Task: estimate the r2SCAN with spin–orbit coupling result for cadmium selenide (CdSe) in Fm-3m, No. 225 (remark: The undoped crystal's own electrons and holes change the coefficient by 10 μV/K or more up to 10²⁰ per cm³ at 300 K, up to 10²¹ at 600 K and up to 10²¹ at 900 K, and the second set's often at heavier doping and lower temperature too. Those values hang on the overlap, and on giving electrons and holes the same relaxation time. r2SCAN can close a real gap. HSE06 gives these bands a gap of 0.27 eV).
Answer: thermopower S (undoped, T = 300 K) 25 μV K⁻¹, thermopower S (undoped, T = 600 K) 22 μV K⁻¹ and thermopower S (undoped, T = 900 K) 17 μV K⁻¹

Q: What does HSE06 with spin–orbit coupling give for As2 O1 Sr4 in I4/mmm, No. 139?
A: The intrinsic S at T = 900 K (DOS scattering model) is -935 μV K⁻¹.

Task: estimate the DFT-r2SCAN result for RbSbF6 in R-3.
Answer: phonon cutoff frequency 680 cm-1, maximum ωLO(Γ) 680 cm-1, arithmetic mean of the phonon frequencies 272 cm-1, first-moment Debye temperature 522 K, widest gap in the phonon density of states 241 cm-1 and zero-point energy (ZPE) 50.6 meV/atom

Task: estimate the r2SCAN with spin–orbit coupling result for electron transport in Cu2 Ge1 S1 Te3 Zn1 in Cm, No. 8 (remark: The undoped crystal's own electrons and holes change the coefficient by 10 μV/K or more up to 10¹⁹ per cm³ at 300 K, up to 10²⁰ at 600 K and up to 10²⁰ at 900 K, and the second set's often at heavier doping and lower temperature too. Those values hang on the overlap, and on giving electrons and holes the same relaxation time. r2SCAN can close a real gap. HSE06 gives these bands a gap of 0.41 eV).
Answer: peak τ-scaled power factor σS²/τ at 600 K under the constraint abs(S) ≥ 100 μV K⁻¹ 9.5 ×10¹⁰ W/(m K² s) and peak τ-scaled power factor σS²/τ at 900 K under the constraint abs(S) ≥ 100 μV K⁻¹ 21 ×10¹⁰ W/(m K² s)

Task: estimate the DFT-HSE06 result for KBOC (K3B6O10Cl) in R3m, No. 160.
Answer: optical dielectric constant 2.37, index of refraction (n) 1.54, n_max − n_min 0.048, reflectance R (hν < Eg) 0.045 and electronic polarizability 19.4 Å³ per formula unit
Experimentally, it has a size of the birefringence of 0.0464 (single crystal, at 1064 nm, minimum deviation).

Q: What does r2SCAN+U give for La2CoMnO6 in P21/c (at 300 K)?
A: The phonon frequency below which 50% of the heat is carried for a grain size of 100 nm is 68 cm-1 and the phonon frequency below which 90% of the heat is carried for a grain size of 100 nm is 268 cm-1.

Task: estimate the DFT-r2SCAN result for LiMgPO4 in Pnma (at 300 K).
Answer: median mean free path (MFP) of heat-conducting phonons 20 nm, v_median of heat-carrying phonons 4.3 km s⁻¹ and median heat-carrier lifetime 4.2 ps

Task: estimate the DFT-r2SCAN result for Ti2O(PO4)2·2H2O in P-1, No. 2.
Answer: Fröhlich coupling constant α for electrons 8.11, hole Fröhlich coupling constant 5.10, h⁺ polaron binding energy 483 meV and effective longitudinal optical phonon frequency 88 meV

Task: estimate the r2SCAN with spin–orbit coupling result for electron transport in La1 S6 Y3 in P21/m, No. 11.
Answer: Seebeck coefficient at 900 K and a carrier concentration of 1e+18 cm⁻³ -598 μV K⁻¹, Seebeck coefficient at 900 K and a carrier concentration of 1e+19 cm⁻³ -401 μV K⁻¹, Seebeck coefficient at 900 K and a carrier concentration of 1e+20 cm⁻³ -207 μV K⁻¹ and Seebeck coefficient at 900 K and a carrier concentration of 1e+21 cm⁻³ -56 μV K⁻¹

Task: estimate the DFT-HSE06 result for Ba1 O16 Ta6 in Amm2, No. 38.
Answer: optical dielectric constant 4.65, index of refraction (n) 2.16, n_max − n_min 0.246, reflectance R (hν < Eg) 0.134 and electronic polarizability 39.6 Å³ per formula unit

Task: estimate the r2SCAN+rVV10 and r2SCAN result for Ba4 Bi2 O1 in I4mm, No. 107 (remark: signs depend on the cell's orientation).
Answer: piezo constant e15 0.12 C m⁻², piezo constant e31 -0.02 C m⁻² and piezo constant e33 0.73 C m⁻²

Q: What does r2SCAN with spin–orbit coupling give for electron transport in lead tetragermanate (PbGe4O9) in C2, No. 5?
A: The Seebeck coefficient at 300 K and a carrier concentration of 1e+18 cm⁻³ is -642 μV K⁻¹, the Seebeck coefficient at 300 K and a carrier concentration of 1e+19 cm⁻³ is -444 μV K⁻¹, the Seebeck coefficient at 300 K and a carrier concentration of 1e+20 cm⁻³ is -252 μV K⁻¹ and the Seebeck coefficient at 300 K and a carrier concentration of 1e+21 cm⁻³ is -94 μV K⁻¹.

Task: estimate the HSE06 with spin–orbit coupling result for p-type carriers in Ag2 Ge1 Hg1 S4 in I-42m, No. 121.
Answer: Seebeck coefficient at 300 K and a carrier concentration of 1e+18 cm⁻³ 562 μV K⁻¹, Seebeck coefficient at 300 K and a carrier concentration of 1e+19 cm⁻³ 368 μV K⁻¹, Seebeck coefficient at 300 K and a carrier concentration of 1e+20 cm⁻³ 197 μV K⁻¹ and Seebeck coefficient at 300 K and a carrier concentration of 1e+21 cm⁻³ 92 μV K⁻¹

Q: What does DFT-r2SCAN give for Ge1 Li1 Nd1 O4 in Pbcn, No. 60?
A: The square root of the per-axis mean-square displacement (MSD) of Li at 298 K is 0.109 Å, the square root of the per-axis mean-square displacement (MSD) of Nd at 298 K is 0.065 Å, the square root of the per-axis mean-square displacement (MSD) of Ge at 298 K is 0.062 Å and the square root of the per-axis mean-square displacement (MSD) of O at 298 K is 0.082 Å.

Task: estimate the DFT-r2SCAN result for LiNbWO6 in P-421m.
Answer: static dielectric constant 231.0

Task: estimate the DFT-r2SCAN result for Cu1 Nd2 Rb1 S4 in Cmcm, No. 63 (temp. 300 K).
Answer: phonon frequency at which cumulative κ_lat reaches 50% of the total 41 cm-1 and phonon frequency at which cumulative κ_lat reaches 90% of the total 93 cm-1